DFT results

| Compound | Space group | Method | K_0 [GPa] |
|---|---|---|---|
| B32 NaIn | - | r²SCAN | 28 |
| YW2B6 | Immm | GGA-PBE | 247 |
| NaB2F7 | Pnn2 | GGA-PBE | 6 |
| K2Sr(CO3)2 | R-3m | r2SCAN+rVV10 | 53 |